DFT results

Al₉Cu₄Ni₂ (space group No. 164), Fe dopant on a Ni site, 1 in 6 by PBEsol → near-Fermi-level density of states (DOS, window half-width ≈ 0.4 eV) 0.228 states/eV per atom
dihafnium sulfide (space group No. 194) by PBEsol → near-Fermi-level density of states (DOS, window half-width ≈ 0.4 eV) 0.471 states/eV per atom
Ni₃TiSi₄ (space group No. 26), Sb dopant on a Si site (site 3 of 4), 12.5% Sb by r2SCAN → near-Fermi-level density of states (DOS, window half-width ≈ 0.4 eV) 0.419 states/eV per atom
ditungsten trinitride (space group No. 8), Mo dopant on a W site (site 1 of 3), 1 in 12 by PBEsol (remark: doubtful: the average over energy may be far from the value at the Fermi level itself, and can even change the other way) → near-Fermi-level density of states (DOS, window half-width ≈ 0.4 eV) 0.098 states/eV per atom